Computed values

HSE06 hybrid DFT run on Er2O2Se (space group P-3m1), (0001)-oriented surface, O-terminated, with Er beneath, from the bulk band edges (remark: 4f levels left out) finished: electron affinity = 1.88 eV